Formula  Symmetry  System  Method  Remark  Result
Pd$_3$Rb$_2$Se$_4$  Fmmm  -  r²SCAN+D3(BJ)  -  formation energy -0.81 eV/atom
ZnMgBa$_6$S$_8$  R32  -  MACE-MPA-0 (machine-learned potential)  -  shear modulus (Hill average) 20.37 GPa; Young's modulus (Hill average) 51.76 GPa; elastic constant C11 70.93 GPa; elastic constant C12 24.76 GPa; elastic constant C13 22.14 GPa; elastic constant C33 59.77 GPa
Sr$_2$Cs$_2$SbAs  P4mm  -  PET-OMAD-S (machine-learned potential)  without LO-TO splitting  highest zone-center phonon 145 cm-1
BiSb$_3$P$_4$Se$_4$  P1  lattice fixed to that of BiSb$_3$P$_4$S$_4$  r²SCAN+D3(BJ)  without LO-TO splitting  highest zone-center phonon 431 cm-1